When Ag2Mo5 (Fmmm) ((001) biaxial strain, ε = -2.25%) is calculated with r2SCAN, the length of lattice vector a is 3.111 Å, the lattice parameter b is 4.232 Å, the cell length c is 33.26 Å, the density is 10.55 g/cc, the mean distance to the closest neighbouring atom is 2.626 Å and the min. Ag–1NN distance is 2.626 Å.